DFT results

formula & functional & work of separation [J/m²] & shortest distance across [Å] & interface dipole [eV] \\
\hline
BaS₃(100) (P-42₁m)/PtS(100) (P4₂/mmc) junction, fit 3 & r2SCAN+rVV10 & 1.26 & 2.32 & -0.569 \\
InS(010) (Pnnm)/CdS(10-10) (P6₃mc) junction & r2SCAN+rVV10 & 0.640 & 2.54 & 0.529 \\